Simulation summary

| crystal | symmetry | case | functional | remark | result |
|---|---|---|---|---|---|
| Mg3BeN2O | P4/mmm | - | AFQMC | - | E_coh per atom 4.434 eV per atom |
| CdCu₂I₄ | I-42m, #121 | - | GFN1-xTB (tight binding) | - | mean atomic volume 33.4 Å³ per atom |
| VSe | P6₃/mmc, #194 | +2.4% uniaxial strain along [1-100] | HSE06 | not the ground state | maximum local spin moment 2.736 μ_B |
| Si | Ia-3 | +3.6% uniaxial strain along [001], other dimensions held | r2SCAN | - | E_strain 13.92 meV atom⁻¹; uniaxial normal stress (compression negative) 6.637 GPa |
| ZrTi₆Sn₄ | R-3m, #166 | -2% biaxial strain in the (0001) plane | PET-MAD-S 1.6 (machine-learned potential) | - | E_strain 11.87 meV atom⁻¹; mean in-plane stress σ_∥ (positive = tensile) -5.130 GPa |
| TaWNiAl₅ | Pmm2, #25 | - | r2SCAN | - | K_0 160 GPa |
| Cd4OS3 | Pmn21 | -3% uniaxial strain along [100] | PBEsol | - | directionally averaged hole effective mass (harmonic mean) 0.241 m_e; E_strain 3.208 meV atom⁻¹; uniaxial normal stress (compression negative) -1.494 GPa |
| CuNiO2 | R-3m | - | r2SCAN | - | magnetization M 0.25 μB per atom |
| Sn4Co2PdNi | Amm2 | - | HSE06 | doubtful: it includes the strain energy of another functional's geometry | heat of formation 0.15 eV per atom |
| GeSc₂S₄ | C2/m, #12 | - | vdW-DF-cx | doubtful | electron effective mass 0.76 m_e |
| La₂FeGaC | P4/mmm, #123 | on the lattice of Sc2FeGaC | vdW-DF2 | - | D(E) averaged from about 0.2 eV below to about 0.2 eV above E_F 0.869 states/eV per atom; maximum local spin moment 0.090 μ_B |
| SnPtO₄ | Cmmm, #65 | +0.75% biaxial strain in the (100) plane | r2SCAN | - | longest center-to-vertex distance in the Pt coordination polyhedron 2.029 Å; relative change in the (100) interplanar spacing -0.252 % |